Computed values

crystal & symmetry & system & method & formation energy [eV] \\
\hline
Y$_{3}$Fe$_{4}$Si$_{4}$ & I$\bar{4}$3m & neutral Y on the Fe site, 33-atom host supercell, chemical potentials taken from the elemental phases & r2SCAN & 2.85 \\